Zn2Cd4Te5Se (space group Cm) was studied in BLYP (remark: doubtful: it includes the strain energy of another functional's geometry), where its energy of mixing from Cd6Te5Se and Zn6Te5Se in the Cm structure equals 7.777 meV/atom.

Within GGA-PBEsol, Co4NbNi (space group F-43m, cubic) is found to have an elastic constant C44 of 99.08 GPa, a largest spin moment on one atom of 1.019 μB, a Poisson's ratio (Hill average) of 0.314, a longitudinal speed of sound in a polycrystal of 6.172 km/s, a transverse speed of sound in a polycrystal of 3.211 km/s and an elastic Debye temperature of 474.3 K.

CaPt2SrZn (space group Imm2, orthorhombic) was studied in GGA-PBEsol, where its volume equals 21.6 Å³/atom.

Au2GaMg (space group P4/mmm, tetragonal) was studied in BLYP (remark: doubtful), where its mean Fermi velocity equals 11.85 10⁵ m/s.

zinc-blende GaN (space group F-43m, cubic) ((110)-plane biaxial strain: +2%) was studied in LAK, where its energy relative to the unstrained cell equals 10.86 meV/atom and its mean in-plane stress, positive in tension equals 7.931 GPa.

Within SevenNet-l3i5+D3(BJ) (machine-learned potential), H2O6Sb2Zr (space group P-3m1, trigonal) is found to have an energy of formation of -1.30 eV/atom.

AgAuBaSn2 (space group F222, orthorhombic) was studied in r²SCAN, where its volume equals 26.8 Å³/atom.

BCuS4Zn2 (space group I-4, tetragonal) was studied in GGA-PBEsol, where its bulk modulus equals 99 GPa.